Pt2S3Se, isolated sheet
functional: HISS
ionization potential (IP): 7.1 eV

CdHg4ZnS6 in Cm, (010) surface, 6.1 Å film
functional: HISS
ionization potential (IP): 6.6 eV

FrPbCO3F in P-6m2, hexagonal, (11-20) facet, 13.5 Å thin film
functional: DFT-LDA
ionization potential (IP): 5.7 eV

PbSnS2 in P-3m1, (10-10) surface, 4.7 Å film
functional: HISS
ionization potential (IP): 5.3 eV